First-principles data

amorphous multicomponent oxide with In, Ga and Zn cations in a mole ratio of 1:3:2, O atom (bonded to 1 In, 1 Ga and 2 Zn at 1.90 to 2.15 Å), quenched, defect-free, sample ID 6 by r2SCAN (remark: such values missed their lab check; a learned potential made the glass) => C_Q(¹⁷O) 3.27 MHz, asymmetry parameter of the nuclear quadrupole interaction 0.59
V substituted at the Ta position in non-crystalline Ta50Si20N30, averaged over the different sites by PBEsol on r2SCAN geometries (remark: not checked against measurements; a learned potential made the glass) => substitutional formation energy referenced to bulk V and bulk Ta 0.19 eV
amorphous Ga-Zn oxide (Ga:Zn = 2:1), Zn atom (neighbours O at 1.95, 1.96 and 2.10 Å; H at 1.64 Å; nearest metal Ga at 2.91 Å; 1.64 Å from the defect) at an O vacancy holding one H (charge +1; as H on metal; the missing O was bonded to 2 Ga and 1 Zn; nearest metals Ga at 1.6 Å, Zn at 1.9 Å, Ga at 2.1 Å, Zn at 3.4 Å and Zn at 3.7 Å) by HSE06 on r2SCAN geometries (remark: such values missed their lab check; a learned potential made the glass) => QCC C_Q for Zn-67 21.3 MHz, asymmetry parameter of the nuclear quadrupole interaction 0.32
wurtzite-type AlN containing O at 6.25% of anion sites and charge-balancing cation vacancies at 2.08% of cation sites, (0001) film at +2% biaxial strain, Al47N45O3 cell, uniform polarization reversal through the layered hexagonal structure by PBEsol (remark: the same calculation in r2SCAN+rVV10 missed its lab check; real films switch at far lower fields) => intrinsic coercive field for forward switching, from the steepest slope of the energy path 25.4 MV/cm, intrinsic coercive field from the maximum slope of the switching path, backward 25.4 MV/cm
F diffusing outward at the hexagonal MoSi2(10-11) surface with Si termination, 5.6 F/nm² adlayer (4/cell), weakest-bound atom, 2.15–4.3 Å deep → subsurface ≤ 2.15 Å deep, most stable site of each range, rest on the surface by rev-vdW-DF2 (remark: not checked against measurements; metastable, as a structure with a displaced host atom lies lower; the saddle leads to a state with a displaced host atom; not the effective barrier, as the route passes a lower minimum that would trap the atom) => ETS − EIS without zero-point energy 0.16 eV
amorphous In-Zn-O with In:Zn = 1:2, O atom (bonded to 3 In and 1 Zn; to 2 In and 1 Zn without the defect; 3.97 Å from the defect) at interstitial H (charge -1; as a hydroxyl; nearest metals In at 2.4 Å, Zn at 2.5 Å, Zn at 2.5 Å, In at 2.6 Å and Zn at 3.4 Å) by HSE06 on r2SCAN geometries (remark: such values missed their lab check; a learned potential made the glass; it may ionize in a larger cell; metals trap two of the electrons, and in HSE06 such forms are almost never as stable as charge +1; the sign means little, as η is near 1) => C_Q(¹⁷O) -1.76 MHz
Si substituting for Ir at the coincidence interface of IrAl(110) with O-terminated α-quartz SiO2(0001), one solute atom per 1.27 nm², matched at 10:6 surface cells, rotated by 0°, SiO2 strained by 1.4% and -0.6% by r2SCAN (remark: this method missed its lab check; an idealized interface, with no sites tried inside the SiO2; the partner has distorted; the host has moments that may be an artifact; a lower, rearranged form isn't counted; the conductor would break within itself first; the fracture surfaces are metastable; the bare oxygen-rich face may have a lower form) => solute-induced change in the work of separation per solute atom in the Rice-Wang model, solute on the IrAl side after fracture (negative = embrittling) 1.18 eV, change in ideal work of separation per unit area on solute segregation, solute remaining on the IrAl surface 0.15 J m-2
Co_i in amorphous Si4O5N2, defect charge 0, energetically preferred site of each cell, arithmetic mean over cells by r2SCAN (remark: not checked against measurements; a learned potential made the glass; charge or spin leaves the guest in some cells) => incorporation energy with respect to bulk Co 1.78 eV, solution energy relative to a free Co atom -2.85 eV